First-principles data

According to PET-OMat-S (machine-learned potential), cubic Sc4Al3Ru (Im-3m) has a formation energy from the elements of -0.5 eV/atom.

According to DFT (PBE), a (10-10)-oriented surface of rhombohedral Hf2CO (R-3m) (3.7 Å thick film) (remark: doubtful: it includes the strain energy of another functional's geometry) has a surface energy γ of 2.4 J/m2.

According to r2SCAN+rVV10, a 2D slab of CdI2-type iron(II) bromide (4-layer slab) has a work function of 5.3 eV.

According to PBE+D3(BJ), a (100)-oriented surface of tetragonal NaAlSi (P4/nmm) (4.1 Å thick film) has a calculated bandgap of 0.4 eV. When bulk NaAlSi (P4/nmm) is measured, the band gap is 0 eV (a metal, no gap).